First-principles data

Crystal	Space group	System	Functional	Atomic volume [Å³ per atom]
ZrSSe	P3m1, no. 156	-	optB88-vdW	24
As3Sb	Pm	at 0.5 GPa	r²SCAN	25